Calculated properties

the gas-phase dissociation Zr(OiPr)2⁺ → Zr(OiPr)⁺ + OiPr by ωB97M-V//ωB97X-D3(BJ) (remark: not checked against measurements) → dissociation energy (T = 0 K) 5.25 eV
gas-phase dissociation RhCp(CO)(OH2)⁺ → RhCp(CO)⁺ + H2O by ωB97M-V//ωB97X-D3(BJ) (remark: not checked against measurements) → dissociation energy (T = 0 K) 1.26 eV
gas-phase dissociation ZnCl(hmds)⁻ → ZnCl + hmds⁻, hmds: bis(trimethylsilyl)amido by ωB97M-V//ωB97X-D3(BJ) (remark: not checked against measurements) → dissociation energy (T = 0 K) 2.06 eV
the gas-phase dissociation Si(O)HBr⁺ → Si(O)H + Br⁺ by ωB97M-V//ωB97X-D3(BJ) (remark: not checked against measurements; the ion is at best metastable) → dissociation energy (T = 0 K) 4.96 eV
gas-phase dissociation ZnEtI⁻ → ZnEt + I⁻ by ωB97M-V//ωB97X-D3(BJ) (remark: not checked against measurements) → dissociation energy (T = 0 K) 0.89 eV
gas-phase dissociation Mo(EtCp)⁺ (rearranged) → Mo + EtCp⁺ by ωB97M-V//ωB97X-D3(BJ) (remark: not checked against measurements; a ground state's spin is unsure) → dissociation energy (T = 0 K) 4.69 eV
gas-phase reaction CF3OO⁻ → CF3⁻ + O2, parent molecule: trifluoromethylperoxyl radical by ωB97M-V//ωB97X-D3(BJ) (remark: not checked against measurements) → dissociation energy (T = 0 K) 2.30 eV
dissociation of SnH2F⁻ into SnHF⁻ and H in the gas phase by ωB97M-V//ωB97X-D3(BJ) (remark: not checked against measurements) → dissociation energy (T = 0 K) 2.75 eV
gas-phase dissociation GeMe(NH2)2⁻ → GeMe(NH2)⁻ + NH2 by ωB97M-V//ωB97X-D3(BJ) (remark: not checked against measurements) → dissociation energy (T = 0 K) 3.32 eV
gas-phase dissociation SnCl3(OiPr)⁺ → SnCl3⁺ + OiPr by ωB97M-V//ωB97X-D3(BJ) (remark: not checked against measurements; the ion is at best metastable) → dissociation energy (T = 0 K) 2.19 eV
gas-phase dissociation ZrF4(NH3)⁺ (in loosely held pieces) → ZrF3(NH3)⁺ + F by ωB97M-V//ωB97X-D3(BJ) (remark: not checked against measurements) → dissociation energy (T = 0 K) 2.32 eV
SiCl3(OSiH3)⁺ → SiCl3⁺ + SiH3O (gas phase) by ωB97M-V//ωB97X-D3(BJ) (remark: not checked against measurements) → dissociation energy (T = 0 K) 2.89 eV
the gas-phase dissociation IrCp(C4H6)⁻ (rearranged) → IrCp⁻ + 1,3-C4H6, ligand: butadiene by ωB97M-V//ωB97X-D3(BJ) (remark: not checked against measurements; the ion is at best metastable) → dissociation energy (T = 0 K) 2.87 eV
the gas-phase dissociation Zr(SiH3)4⁺ (rearranged) → Zr(SiH3)3 + SiH3⁺ by ωB97M-V//ωB97X-D3(BJ) (remark: not checked against measurements) → dissociation energy (T = 0 K) 4.02 eV
the gas-phase dissociation TeH(SMe)⁺ → TeH⁺ + SMe by ωB97M-V//ωB97X-D3(BJ) (remark: not checked against measurements) → dissociation energy (T = 0 K) 2.98 eV
gas-phase decomposition of the SiH2(OH)⁻ anion to OH⁻ and neutral SiH2 by ωB97M-V//ωB97X-D3(BJ) (remark: not checked against measurements) → dissociation energy (T = 0 K) 3.66 eV